Bi2TaAsO8 in P2/c by SevenNet-l3i5+D3(BJ) (machine-learned potential) → bulk modulus B 119 GPa
Bi3SbSeTe5 in Pm, No. 6, +1% biaxial strain parallel to (001) by PBEsol+D3(BJ) (remark: doubtful: the gap is so narrow that the bands may be crossed or inverted) → calculated lowest direct bandgap 0.125 eV